Crystal, Symmetry, Case, Theory, Result
monoclinic Mo4Se3Te5, No. 6, +1% uniaxial strain along [010], rVV10, longest Te–neighbour distance in the first coordination sphere 2.839 Å; mean ε_trans -0.401 %
cubic Co2Mo, No. 227, -2.4% biaxial strain in the (001) plane, DFT (PBEsol), atomic volume 11 Å3/atom